| compound | space group | system | method | formation energy [eV/atom] |
|---|---|---|---|---|
| monoclinic Au1 Cu1 Pd1 | P2/c | superlattice with 2/2 periodicity | PBEsol | -0.04 |